* Ge₄Se₃S (Pmn2₁): G0W0 from r2SCAN Nv*K* (holes, G_0W_0) 3.2, hole mass mh at the G_0W_0 level (min. over directions) 0.21 m_e, maximum directional hole effective mass (G₀W₀) 1.52 m_e, assured Fermi surface complexity factor for holes from G0W0 3.2, assured G0W0 hole DOS effective mass 0.86 m_e
* Co2MnAl (Fm-3m), double counting: fixed, bands: r2scan, kelvin: 600, wavelength: 5000: r2SCAN+DMFT at 600 K with a fixed double counting, paramagnetic, from the conductivity under 0.5 eV plasma energy from the DMFT conductivity integrated up to 0.5 eV 3.11 eV
* stannite CuZn₂GaS₄: r2SCAN mass density 4.27 g/cm^3, energy relative to the most stable decomposition products 3 meV atom⁻¹, atomization energy per atom 3.52 eV per atom
* SrAuIn₃ (I4mm): Ziman's formula (on r2SCAN's electron-phonon coupling, with PBEsol's spin-orbit correction) phonon-limited TCR at 300 K (r2SCAN, including any SOC correction) 0.342 % per K
* Sc₄Pt₂In₅ (P2/m): r2SCAN bulk modulus 81 GPa
* BaIn₂Al₂ (I4/mmm), (110) slab: r2SCAN work function 3.53 eV
* cristobalite-type BAsO₄ (I4̄): r2SCAN+rVV10 heat of formation -1.87 eV per atom
* RbLiMnTe₂ (I4̄m2): r2SCAN+rVV10 bulk modulus 23 GPa
* K2SnBi (P21/m), (001) surface: r2SCAN specific surface energy 0.31 J/m^2
* TlFeBr₃ (Pnma): r2SCAN+rVV10 magnetic moment per atom 0.00 μB per atom
* CuAlSeS (Cc): DD-RSH-CAM with spin-orbit coupling calculated bandgap energy 3.48 eV
* YNi4Ge2 (Pnma): r2SCAN magnetic moment per atom 0.00 μB per atom
* ZrGeTe₃ (Pnma): r2SCAN+rVV10 shear modulus G 14 GPa, modulus of elasticity in tension 35 GPa
* Sc₂Mg₂Zn (I4/mmm): r2SCAN+rVV10 bulk modulus 57 GPa
* BaAu₄Ga₄ (I4/m): r2SCAN resistivity ρ at 300 K 38.2 uOhm cm
* Y₂FeCo₂ (Cmce), (021) slab: r2SCAN work function 2.75 eV
* Y₃InS₆ (Cmc2₁): r2SCAN shear modulus G 32 GPa, modulus of elasticity in tension 82 GPa
* monoclinic Gd₂Mo₃O₁₂: HSE06 phonon MFP at 50% of cumulative κL at 300 K from the HSE06 Boltzmann transport equation 12.3 nm, 4-phonon scattering normalised by total scattering for heat-transporting modes at 300 K (phonon Boltzmann equation, HSE06 hybrid DFT) 9.1 %
* Ca₂YNbO₆ (P2₁/c): HSE06 calculated bandgap energy 5.10 eV
* Pt₄Si (P4/nmm), (111) slab: r2SCAN work function 5.21 eV
* CaAg₂Ge₂ (I4/mmm): phonons alone in r2SCAN, at 300 K r2SCAN electron mean free path at 300 K, including any spin-orbit correction 13.8 nm, phonon contribution to the electrical resistivity at 300 K 11.67 uOhm cm
* YSc₂Pd₃ (P4/mmm): Meep, on r2SCAN dense L/S contrast of the mask 93.0 %, mask-induced best-focus difference between two pitches 10.0 nm
* NdTiTaO₆ (Pna2₁): r2SCANh (remark: without LO-TO splitting) highest Γ-point phonon frequency 871 cm⁻¹
* monoclinic InNbO₄: G0W0 with the Bethe-Salpeter equation (from r2SCAN) G0W0-BSE energy of the first direct exciton 4.64 eV, calculated exciton binding energy included in the optical gap 0.64 eV
* Zr₃Cu₄Si₂ (P6̄2m), (213̄0) slab: r2SCAN specific surface energy 2.10 J/m^2
* ZrGe2 (Cmcm): PBEsol electron-phonon-coupling-weighted log-average phonon energy 19.5 meV, twice the first moment of the Eliashberg function α²F(ω) 142 meV²
* CuAl2-type Zr₂Ni, (101) slab, no spin: r2SCAN work function 3.52 eV
* Nd3ThN4 (Cmmm): r2SCAN mean atomic volume 17.2 Å³/atom
* InPbBi (Pnma): r2SCAN+rVV10, from the optical spectrum plasma frequency of the conduction electrons 5.70 eV
* InSbTe₃ (R3m): r2SCAN+rVV10 mass density 6.40 g/cm^3, energy relative to the most stable decomposition products 15 meV atom⁻¹, atomization energy per atom 2.85 eV per atom
* KMgBi (P4/nmm): HSE06's gap, shifted by Allen-Heine-Cardona theory (r2SCAN) and a learned potential's expansion (of a structure that only it relaxed) renormalized bandgap at 300 K with phonons from r²SCAN 0.79 eV
* chalcopyrite LiInTe₂: an independent-particle absorption spectrum (r2SCAN+rVV10, shifted to HSE06's gap) E(α = 1 μm⁻¹) 2.39 eV, Δn(ω→0) in the IPA 0.006, polarization-dependent absorption edge shift 0.08 eV, n(0) (IPA) 2.56, IPA optical dielectric constant 6.56, theoretical maximum solar cell efficiency for a film 50 nm thick 7.7 %